DFT results

According to TM, CaScS$_2$ in #123 (with the lattice vectors of CaYS$_2$) has a N(E) within ~0.2 eV of E$_F$ of 0.407 states/eV per atom and a Fermi-surface average of v$_F$ of 5.536 10⁵ m/s.